Calculated properties

PBEsol on rescaled r2SCAN geometries gives the V_Ti–O complex in TiSi2 (titanium disilicide) in Fddd (O next to 2 Si, including the vacancy's formation, O taken from H2O with release of H2, removed Ti referred to the pure element) (remark: not checked against measurements) a solution energy E_sol excluding zero-point energy of 4.25 eV and a dissolution energy with r2SCAN zero-point correction of 4.03 eV. DD-PBE0 on r2SCAN geometries gives an interstitial metal atom, Sn, in a-SiN:H with hydrogen concentration of 20 at.% (charge +4, Fermi level at mid-gap, mean over cells' lowest sites) (remark: not checked against measurements; the glass is a bond-switching model; the guest binds to a flaw of the glass in some cells) an insertion energy relative to an isolated Sn atom of 4.10 eV. r2SCAN gives Mn on Ti's site in TiC in Fm-3m (remark: not checked against measurements) a Mn impurity formation energy, referenced to bulk Mn and bulk Ti of 2.57 eV. r2SCAN+rVV10 gives one He atom in hydrogenated amorphous silicon nitride (SiN:H) with 20% H (modelled as Si44N62H26) (at one cell's lowest site, centred 2.18 Å from the nearest atom of the undisturbed glass, closest contact He to H 2.25 Å) (remark: not checked against measurements; the glass is a bond-switching model) an incorporation energy E_inc (free-gas reference, negative means bound) of 0.07 eV and a zero-point vibrational energy (ZPVE) correction to the solution energy of 0.03 eV. r2SCAN on r2SCAN+rVV10 geometries gives one H2O molecule in a-SiOₓ (x = 1.5, Si44O66 model) (at one cell's lowest site, centred 2.61 Å from the nearest atom of the undisturbed glass, closest contact H to O 1.98 Å) (remark: not checked against measurements; the glass is a bond-switching model) an incorporation energy E_inc (free-gas reference, negative means bound) of -0.45 eV. RPBE on rescaled r2SCAN geometries gives a H interstitial in Ti2AlN in P63/mmc (most stable site, H taken from H2 gas) (remark: not checked against measurements) a solution energy E_sol excluding zero-point energy of 0.23 eV and a dissolution energy with r2SCAN zero-point correction of 0.30 eV. DD-PBE0 on r2SCAN geometries predicts that an extra In atom in amorphous SiO2 (charge +2, Fermi level at mid-gap, mean over cells' lowest sites) (remark: not checked against measurements; a learned potential made the glass) has an insertion energy relative to an isolated In atom of 0.32 eV. r2SCAN on r2SCAN+rVV10 geometries gives one N2 molecule in Si2N2O (amorphous) (at one cell's lowest site, centred 2.48 Å from the nearest atom of the undisturbed glass, closest contact N to O 2.48 Å) (remark: not checked against measurements; a learned potential made the glass; for the intact gas, which may also react with the glass) an incorporation energy E_inc (free-gas reference, negative means bound) of 0.92 eV. r2SCAN predicts that an extra Al atom in amorphous Ta75Si25 (relaxed from the largest voids, mean over sites) (remark: not checked against measurements; a learned potential made the glass) has an E_sol vs. bulk Al of 0.96 eV. PBEsol on rescaled RPBE geometries predicts that C trapped at a vacancy in Ni in Fm-3m (ferromagnetic, C next to 6 Ni, including the vacancy's formation, C taken from diamond) (remark: not checked against measurements) has a solution energy E_sol excluding zero-point energy of 2.06 eV. rev-vdW-DF2 on r2SCAN+rVV10 geometries gives one H2 molecule in low-density amorphous SiO2 (at one cell's lowest site, centred 3.14 Å from the nearest atom of the undisturbed glass, closest contact H to O 2.87 Å) (remark: not checked against measurements; the glass is a bond-switching model) an incorporation energy E_inc (free-gas reference, negative means bound) of -0.11 eV. r2SCAN+rVV10 on rescaled r2SCAN geometries gives the V_Au–C complex in AuAl2 (purple gold) in Fm-3m (C next to 6 Al, including the vacancy's formation, C taken from diamond, removed Au referred to the pure element) (remark: not checked against measurements) a solution energy E_sol excluding zero-point energy of 3.54 eV. PBE0-D3(BJ) on r2SCAN+rVV10 geometries gives one HCl molecule in Si4O5N2 (amorphous) (at one cell's lowest site, centred 3.14 Å from the nearest atom of the undisturbed glass, closest contact H to O 1.89 Å) (remark: not checked against measurements; a learned potential made the glass; for the intact gas, which may also react with the glass) an incorporation energy E_inc (free-gas reference, negative means bound) of -0.46 eV. r2SCAN+rVV10 on r2SCAN geometries predicts that an extra Al atom in low-density amorphous SiO2 (charge +1, Fermi level at mid-gap, mean over cells' lowest sites) (remark: not checked against measurements; the glass is a bond-switching model) has an E_sol vs. bulk Al of 0.98 eV and an insertion energy relative to an isolated Al atom of -2.76 eV. HSE06 on r2SCAN geometries predicts that a single interstitial Ru atom in a-Ta3N5 (charge +1, Fermi level at mid-gap, mean over cells' lowest sites) (remark: not checked against measurements; a learned potential made the glass; charge or spin leaves the guest in some cells; the glass settled further in some cells) has an insertion energy relative to an isolated Ru atom of -5.79 eV. optB86b-vdW on r2SCAN geometries predicts that an Ag substitutional on Ta in Ta4N5 in I4/m (rich limits set by the pure elements or spontaneous vacancies, ignoring other compounds) (remark: not checked against measurements) has a solution energy of Ag under Ta-rich conditions, relative to bulk Ag of 5.39 eV and a solution energy of Ag under N-rich conditions, relative to bulk Ag of 2.83 eV.